Within PET-OMAD-S (machine-learned potential), Sc2Y(11-20) (space group R-3m) (film 6.7 angstroms in thickness) is found to have a γ_surf of 1.14 J m-2.